DFT results

Crystal & Space group & Case & Functional & Remark & Result \\
\hline
MoFe4 & I4/mmm & - & EAM (force field) & - & atomic volume 12.5 Å³ per atom \\
Sr2Zn5Ge3 & Cmm2 & Li substituting for Zn (next to 1 Ge and 4 Zn), 1 in 15 & r2SCAN meta-GGA & - & electronic DOS in a window of about ±0.4 eV centered on the Fermi energy 0.242 states/eV per atom \\
ZnMg5 & No. 47 & Ag-on-Zn substitution, substituted fraction x = 1/12 & GGA-PBEsol & - & energy of substitution -0.41 eV \\
AuI & Fddd & Cl substituting for I, 1 in 16 & HSE06 hybrid DFT & - & theoretical largest gap near EF 2.667 eV; theoretical electronic gap between occupied and empty levels 2.667 eV \\
ZrMn2Ge2 & No. 139 & - & r²SCAN+rVV10 & - & electronic DOS in a window of about ±0.2 eV centered on the Fermi energy 0.469 states/eV per atom; electron spin polarization in an energy window around EF 3.13 %; largest on-site spin moment 2.707 μB \\
antiperovskite ZnNi3C & - & Si-on-C substitution, substituted fraction x = 1/8 & GGA-PBEsol & - & energy of substitution 0.57 eV \\
Pb2ScLiO6 & No. 146 & In-on-Pb substitution (site 1 of 2), with 7.14% indium & HSE06 hybrid DFT & doubtful: the cells may be in different spin or electronic states, so their differences needn't come from the stated change & theoretical largest gap near EF 1.653 eV; theoretical electronic gap between occupied and empty levels 0.466 eV \\
PtPdAs4 & No. 14 & - & optB88-vdW & - & electronic DOS in a window of about ±0.4 eV centered on the Fermi energy 0.177 states/eV per atom \\